Q: What does PBE give for NiSi2 (I4/mmm, no. 139)?
A: The density of states within about 0.2 eV of the Fermi energy is 0.552 states/eV per atom, the Fermi-surface average of vF is 6.202 10⁵ m/s and the ΔE vs. fluorite phase is 370.8 meV atom⁻¹.